Computed values

According to HSE06 on r2SCAN geometries, an O vacancy with one H 4.2 Å away (charge 0; as H on metal; the missing O was bonded to 2 In and 1 Ga; the metals nearest to the vacant site are Ga at 1.9 Å, Zn at 1.9 Å, Zn at 2.3 Å, In at 3.1 Å and Ga at 3.8 Å) in amorphous In-Ga-Zn oxide (In:Ga:Zn = 1:3:2) (remark: not checked against measurements; a learned potential made the glass; this form is never the stable one in HSE06) has a second-moment width √M2 of the full In, Ga and H ESR hyperfine envelope of 26.9 mT, a standard deviation of the full EPR spectrum due to In, Ga and H hyperfine splittings excluding the largest-contributing nucleus of 9.4 mT and a fractional spin participation ratio in a supercell of approximately 170 atoms of 0.045. At the HSE06 on r2SCAN geometries level, an O vacancy with one H 3.4 Å away (charge 0; as H on metal; the missing O was bonded to 1 Ga and 3 Zn; the metals nearest to the vacant site are Zn at 1.8 Å, Ga at 1.8 Å, Zn at 2.9 Å, Zn at 3.4 Å and Zn at 3.4 Å) in amorphous In-Ga-Zn oxide (In:Ga:Zn = 1:1:2) (remark: not checked against measurements; a learned potential made the glass; this form is never the stable one in HSE06) shows a second-moment width √M2 of the full In, Ga and H ESR hyperfine envelope of 39.8 mT, a standard deviation of the full EPR spectrum due to In, Ga and H hyperfine splittings excluding the largest-contributing nucleus of 6.1 mT and a fractional spin participation ratio in a supercell of approximately 160 atoms of 0.041. According to r²SCAN, an O vacancy with one H 3.2 Å away (charge 0; as H on metal; the missing O was bonded to 2 Ga and 1 Zn; the metals nearest to the vacant site are Ga at 1.6 Å, Zn at 1.7 Å, Zn at 2.6 Å, Ga at 3.1 Å and Ga at 3.2 Å) in a-GaZnO (Ga:Zn = 1:1) (remark: not checked against measurements; a learned potential made the glass; this form is never the stable one in HSE06) has a second-moment width √M2 of the full In, Ga and H ESR hyperfine envelope of 77.9 mT, a standard deviation of the full EPR spectrum due to In, Ga and H hyperfine splittings excluding the largest-contributing nucleus of 2.2 mT and a fractional spin participation ratio in a supercell of approximately 160 atoms of 0.037. According to HSE06 on r2SCAN geometries, an O vacancy (charge +1; the missing O was bonded to 2 In and 1 Zn; nearest metals In at 2.1 Å, Zn at 2.4 Å, Zn at 2.8 Å, Zn at 3.7 Å and Ga at 4.0 Å) in low-density amorphous InGaZnO4 (4.75 g/cm³) (remark: not checked against measurements; a learned potential made the glass; this form is never the stable one in HSE06) has a second-moment width √M2 of the full In, Ga and H ESR hyperfine envelope of 738.4 mT, a standard deviation of the full EPR spectrum due to In, Ga and H hyperfine splittings excluding the largest-contributing nucleus of 4.8 mT and a fractional spin participation ratio in a supercell of approximately 170 atoms of 0.017. At the HSE06 on r2SCAN geometries level, an O vacancy with one H 3.6 Å away (charge 0; as H on metal; the missing O was bonded to 2 Ga and 1 Zn; the metals nearest to the vacant site are Ga at 1.6 Å, Ga at 1.8 Å, Zn at 2.1 Å, Ga at 3.2 Å and Ga at 3.3 Å) in amorphous Ga-Zn oxide (Ga:Zn = 2:1) (remark: not checked against measurements; a learned potential made the glass; this form is never the stable one in HSE06) shows a second-moment width √M2 of the full In, Ga and H ESR hyperfine envelope of 53.4 mT, a standard deviation of the full EPR spectrum due to In, Ga and H hyperfine splittings excluding the largest-contributing nucleus of 32.3 mT and a fractional spin participation ratio in a supercell of approximately 170 atoms of 0.043. At the HSE06 on r2SCAN geometries level, an O vacancy holding one H (charge 0; as H on metal; the missing O was bonded to 2 Ga and 2 Zn; nearest metals Zn at 2.0 Å, Zn at 2.1 Å, Ga at 2.1 Å, Ga at 2.3 Å and Zn at 3.1 Å) in amorphous indium gallium zinc oxide with an atomic ratio of In:Ga:Zn = 1:3:6 (remark: not checked against measurements; a learned potential made the glass; this form is never the stable one in HSE06) shows a second-moment width √M2 of the full In, Ga and H ESR hyperfine envelope of 58.5 mT, a standard deviation of the full EPR spectrum due to In, Ga and H hyperfine splittings excluding the largest-contributing nucleus of 10.7 mT and a fractional spin participation ratio in a supercell of approximately 150 atoms of 0.044. According to LAK on r2SCAN geometries, an O vacancy with one H 3.0 Å away (charge 0; as H on metal; the missing O was bonded to 2 Ga and 1 Zn; the metals nearest to the vacant site are Zn at 2.1 Å, In at 2.1 Å, In at 2.5 Å, Ga at 3.2 Å and Ga at 3.6 Å) in amorphous indium gallium zinc oxide with an atomic ratio of In:Ga:Zn = 2:3:1 (remark: not checked against measurements; a learned potential made the glass; this form is never the stable one in HSE06) has a second-moment width √M2 of the full In, Ga and H ESR hyperfine envelope of 601.8 mT, a standard deviation of the full EPR spectrum due to In, Ga and H hyperfine splittings excluding the largest-contributing nucleus of 11.9 mT and a fractional spin participation ratio in a supercell of approximately 170 atoms of 0.029. At the LAK on r2SCAN geometries level, an O vacancy with one H 2.5 Å away (charge 0; as H on metal; the missing O was bonded to 3 Ga; the metals nearest to the vacant site are Ga at 1.8 Å, Ga at 1.8 Å, Ga at 2.5 Å, Ga at 3.1 Å and Ga at 3.4 Å) in Ga2O3 in the amorphous phase (remark: not checked against measurements; a learned potential made the glass; this form is never the stable one in HSE06) shows a second-moment width √M2 of the full In, Ga and H ESR hyperfine envelope of 110.0 mT, a standard deviation of the full EPR spectrum due to In, Ga and H hyperfine splittings excluding the largest-contributing nucleus of 14.7 mT and a fractional spin participation ratio in a supercell of approximately 180 atoms of 0.034. At the HSE06 on r2SCAN geometries level, an O vacancy (charge +1) in amorphous In-Ga oxide (In:Ga = 3:1) (remark: not checked against measurements; a learned potential made the glass; such forms are almost never the stable ones; most sites may ionize in a larger cell) shows a σ of the entire EPR pattern (In, Ga and H hfs), avg. of 16 sites of 162.5 mT, a square root of the second central moment of the full In, Ga and H EPR hyperfine pattern, minimum over 16 sites of 64.6 mT, a σ of the entire EPR pattern (In, Ga and H hfs), max of 16 sites of 610.6 mT and a 1σ spread over 16 sites in the rms width of the full EPR spectrum due to In, Ga and H hyperfine splittings of 141.9 mT. At the LAK on r2SCAN geometries level, an O vacancy holding one H (charge 0; with one electron trapped on metals) in amorphous Ga-Zn oxide (Ga:Zn = 1:5) (remark: not checked against measurements; a learned potential made the glass; such forms are almost never the stable ones; most sites may ionize in a larger cell; some sites aren't minima in HSE06) shows a σ of the entire EPR pattern (In, Ga and H hfs), avg. of 25 sites of 41.9 mT, a square root of the second central moment of the full In, Ga and H EPR hyperfine pattern, minimum over 25 sites of 0.5 mT, a σ of the entire EPR pattern (In, Ga and H hfs), max of 25 sites of 144.9 mT and a 1σ spread over 25 sites in the rms width of the full EPR spectrum due to In, Ga and H hyperfine splittings of 45.4 mT. At the LAK on r2SCAN geometries level, an O vacancy with one H 3.6 Å away (charge 0; as H on metal; the missing O was bonded to 1 In, 1 Ga and 1 Zn; the metals nearest to the vacant site are In at 1.9 Å, In at 2.0 Å, In at 2.1 Å, In at 3.3 Å and In at 3.8 Å) in amorphous indium gallium zinc oxide with an atomic ratio of In:Ga:Zn = 2:1:2 (remark: not checked against measurements; a learned potential made the glass; this form is never the stable one in HSE06) shows a second-moment width √M2 of the full In, Ga and H ESR hyperfine envelope of 205.3 mT, a standard deviation of the full EPR spectrum due to In, Ga and H hyperfine splittings excluding the largest-contributing nucleus of 76.4 mT and a fractional spin participation ratio in a supercell of approximately 160 atoms of 0.072. At the LAK on r2SCAN geometries level, an O vacancy holding one H (charge 0; as H on metal; the missing O was bonded to 3 In; nearest metals In at 2.1 Å, In at 2.1 Å, In at 2.2 Å, In at 3.1 Å and Zn at 3.5 Å) in a-InZnO (In:Zn = 5:1) (remark: not checked against measurements; a learned potential made the glass; the structure isn't a minimum in HSE06; it may ionize in a larger cell; this form is never the stable one in HSE06) shows a second-moment width √M2 of the full In, Ga and H ESR hyperfine envelope of 308.0 mT, a standard deviation of the full EPR spectrum due to In, Ga and H hyperfine splittings excluding the largest-contributing nucleus of 72.6 mT and a fractional spin participation ratio in a supercell of approximately 170 atoms of 0.046. At the LAK on r2SCAN geometries level, an O vacancy holding one H (charge 0; as H on metal; the missing O was bonded to 2 Ga and 1 Zn; nearest metals Ga at 1.7 Å, Ga at 2.0 Å, Zn at 2.1 Å, Zn at 2.5 Å and Zn at 3.4 Å) in a-GaZnO (Ga:Zn = 1:2) (remark: not checked against measurements; a learned potential made the glass; this form is never the stable one in HSE06) shows a second-moment width √M2 of the full In, Ga and H ESR hyperfine envelope of 89.7 mT, a standard deviation of the full EPR spectrum due to In, Ga and H hyperfine splittings excluding the largest-contributing nucleus of 12.0 mT and a fractional spin participation ratio in a supercell of approximately 160 atoms of 0.045. At the r²SCAN level, an O vacancy with one H 2.4 Å away (charge 0; as H on metal; the missing O was bonded to 1 In and 2 Ga; the metals nearest to the vacant site are In at 1.8 Å, In at 2.4 Å, Ga at 2.6 Å, Zn at 3.0 Å and Ga at 3.5 Å) in amorphous In-Ga-Zn oxide (In:Ga:Zn = 2:1:1) (remark: not checked against measurements; a learned potential made the glass; this form is never the stable one in HSE06) shows a second-moment width √M2 of the full In, Ga and H ESR hyperfine envelope of 574.9 mT, a standard deviation of the full EPR spectrum due to In, Ga and H hyperfine splittings excluding the largest-contributing nucleus of 4.6 mT and a fractional spin participation ratio in a supercell of approximately 170 atoms of 0.026.